Q: What does r²SCAN-L give for SiGe (P4̄m2, no. 115) (ε_biax = +1.5% in the (100) plane)?
A: The onset of strong absorption (10 per μm) is 1.946 eV, the reflectance at 589 nm is 45.83 %, the refractive index at 589 nm is 5.032, the extinction coefficient at 589 nm is 0.879, the refractive index at 193 nm is 0.803 and the extinction coefficient at 193 nm is 2.616.

Task: estimate the HSE06 hybrid DFT result for LiCu₃ZrTe₄ (P4̄3m, no. 215).
Answer: onset of strong absorption (10 per μm) 2.871 eV, reflectance at 589 nm 24.88 %, refractive index at 589 nm 2.990, extinction coefficient at 589 nm 0.000, refractive index at 193 nm 2.102 and extinction coefficient at 193 nm 1.669

Task: estimate the r2SCAN meta-GGA result for Cu₂SiSe₃ (Cc, no. 9).
Answer: onset of strong absorption (10 per μm) 1.532 eV, reflectance at 589 nm 30.94 %, refractive index at 589 nm 3.302, extinction coefficient at 589 nm 0.785, refractive index at 193 nm 2.457 and extinction coefficient at 193 nm 1.766

Q: What does HSE06 hybrid DFT give for rhombohedral double perovskite Ba₂BiTaO₆ (under an applied pressure of 4 GPa)?
A: The onset of strong absorption (10 per μm) is 4.251 eV, the reflectance at 589 nm is 13.84 %, the refractive index at 589 nm is 2.185, the extinction coefficient at 589 nm is 0.000, the refractive index at 193 nm is 2.687 and the extinction coefficient at 193 nm is 0.955.

Q: What does DFT (PBEsol) give for AlGaN₂ (P3̄m1, no. 164)?
A: The onset of strong absorption (10 per μm) is 4.325 eV, the reflectance at 589 nm is 20.73 %, the refractive index at 589 nm is 2.671, the extinction coefficient at 589 nm is 0.000, the refractive index at 193 nm is 3.476 and the extinction coefficient at 193 nm is 1.569.

Q: What does DFT (PBEsol) give for La₂MoO₆ (I4̄2m, no. 121) (under an applied pressure of 6 GPa)?
A: The onset of strong absorption (10 per μm) is 4.095 eV, the reflectance at 589 nm is 15.78 %, the refractive index at 589 nm is 2.318, the extinction coefficient at 589 nm is 0.000, the refractive index at 193 nm is 2.219 and the extinction coefficient at 193 nm is 1.427.

Task: estimate the DFT-LDA result for MoS₂ (P6̄m2, no. 187).
Answer: onset of strong absorption (10 per μm) 1.864 eV, reflectance at 589 nm 42.08 %, refractive index at 589 nm 4.599, refractive index at 193 nm 1.488 and extinction coefficient at 193 nm 2.251
Experimentally, MoS2 (hexagonal, P63/mmc) has a refractive index of 4.7 (at 589 nm, single value for anisotropic crystal).

Task: estimate the HSE06 hybrid DFT result for orthorhombic ZnSiN₂ ([100], [010] shear strain component = +1.8%).
Answer: onset of strong absorption (10 per μm) 6.207 eV, reflectance at 589 nm 12.32 %, refractive index at 589 nm 2.082, extinction coefficient at 589 nm 0.000, refractive index at 193 nm 2.708 and extinction coefficient at 193 nm 0.208
As measured, ZnSiN2 (Pna21) has a refractive index of 2.18 (film, at 676.4 nm, in the basal plane, TM guided mode, assumed to be n_y).